1. LiI (P63mc, no. 186), +4.5% shear strain between [11-20] and [0001]: BLYP ΔE vs. the undeformed cell 1.178 meV/atom, shearing stress 0.233 GPa